PtIrGeSi (Pmc2$_1$) / PET-OMAD-S (machine-learned potential) / ΔE$_f$: -0.59 eV per atom
PtNi4 (C2/m), (100) surface, 10.8 Å film / RPBE / net magnetic moment μ: 0.63 μ_B/atom
ordered Hf$_{0.5}$Ti$_{0.5}$O$_2$ (I4$_1$/amd) / hybrid DFT (HSE06) / calculated bandgap energy: 5.30 eV; vs experimental value: Hf0.5Ti0.5O2 (orthorhombic, Pbcn): optical gap 3.42 eV (film, annealed, indirect allowed transition, XPS Hf:Ti 0.38:0.62, optical absorption)
RuHf, (110) surface slab, ca. 11 Å thick, outermost hafnium exchanged for lithium / DFT-PBE / DOS within ~0.2 eV of E$_F$: 0.709 states/eV per atom
Ca2N (R-3m), (11-20) surface, 7.1 Å film / CHGNet 0.3.0 (machine-learned potential) / specific surface energy: 0.48 J m-2
gamma-MoC (P-6m2), (11-20) surface, 8.7 Å film / DFT-PBE / DOS within ~0.2 eV of E$_F$: 0.470 states/eV per atom
ScB2, (11-20) film, about 8 Å thick / DFT-PBEsol (remark: doubtful) / DOS within ~0.2 eV of E$_F$: 0.355 states/eV per atom
ordered ZnS$_{0.5}$Se$_{0.5}$ (P3m1), neutral zinc vacancy defect (Vac$_{\mathrm{Zn}}$) (next to 3 S and 1 Se), 36-atom supercell / DFT-PBEsol (remark: doubtful) / net magnetic moment of the simulation cell (spin only): 0.438 Bohr magnetons / largest local magnetic moment (spin contribution): 0.027 Bohr magnetons
SnBaS$_2$ (P2$_1$/c), (010) face, 6.0 Å slab / HSE06@PBE / E$_{vac}$ − E$_{VBM}$: 4.29 eV
Fe$_2$BaP$_2$O$_8$ (P-1), (100) face, 4.0 Å slab / DFT-PBE / average nearest-neighbor distance ⟨d$_{NN}$⟩: 1.704 Å / z$_{max}$ − z$_{min}$ of the slab's atomic positions: 3.303 Å / minimum distance between any two atoms: 1.530 Å
ZrHfBa$_2$O$_6$ (P4/mmm) / hybrid DFT (HSE06) / calculated maximum bandgap in the neighbourhood of the Fermi energy: 4.795 eV / calculated energy gap between occupied and unoccupied states: 4.795 eV
AlIn$_6$As$_7$ (I-4m2), neutral arsenic vacancy defect (Vac$_{\mathrm{As}}$) (site 2 of 4), supercell size: 28 atoms, reference: pure elements / DFT-PBEsol / defect formation energy: 2.09 eV
MnCaSi (P4/nmm), (100) face, 9.7 Å slab / DFT (LDA) / calculated bandgap energy: 0.00 eV
Zr5ScGaTe2 (Amm2) / DFT (r2SCAN) / atomic volume: 21.8 Å^3/atom
hexagonal LaCl3 (P63/m) / DFT-PBEsol / atomic volume: 25.8 Å^3/atom
La2Co2O3Se2 (I4/mmm), (100) surface, 6.0 Å film / DFT (LDA) (remark: not the ground state) / DOS within ~0.2 eV of E$_F$: 0.617 states/eV per atom / near-E$_F$ spin polarization: -60.64 % / largest local magnetic moment (spin contribution): 1.764 Bohr magnetons
ordered Ba$_{0.5}$Sr$_{0.5}$Si$_2$ (I-4m2) / DFT-PBEsol / unit-cell edge length a: 4.487 Å / unit cell dimension c: 13.90 Å / ρ: 4.003 g/cm³ / average nearest-neighbor distance ⟨d$_{NN}$⟩: 2.630 Å / minimum distance between any two atoms: 2.305 Å
GeSb$_2$STe$_3$ (R3m), two-dimensional crystal, 1L nanosheet / hybrid DFT (HSE06) (remark: doubtful) / electron affinity χ: 5.08 eV
ordered Ba$_{0.5}$Sr$_{0.5}$Cl$_2$ (P4/mmm) / DFT (LDA) / formation energy referenced to the Fm-3m phases of SrCl$_2$ and BaCl$_2$: 7.335 meV/atom
NiCoFe (I4mm), (100) face, 4.9 Å slab / revPBE / E$_{vac}$ − E$_F$: 3.85 eV
SnAlN$_2$H (P-6m2), neutral hydrogen vacancy defect (Vac$_{\mathrm{H}}$), 30-atom supercell / rSCAN (remark: doubtful: the moment doesn't fit the electron count, so bands are partly filled on this k-mesh) / net magnetic moment of the simulation cell (spin only): 0.690 Bohr magnetons / largest local magnetic moment (spin contribution): 0.025 Bohr magnetons
simple cubic Ge (Pm-3m), Si substituting for Ge, 1 in 32 / DFT (r2SCAN) / DOS within ~0.4 eV of E$_F$: 0.436 states/eV per atom
Al$_3$N$_2$As (Imm2), (100) face, 4.9 Å slab / MACE-MPA-0 (machine-learned potential) / specific surface energy: 1.24 J m-2
ZnLiSb (P6$_3$mc), (11-20) face, 8.7 Å slab / PET-OMAD-S (machine-learned potential) / specific surface energy: 0.55 J m-2